Computed values

r²SCAN run on KCu2Mo2Cl9 (space group R32) finished: V/N = 25.9 A^3/atom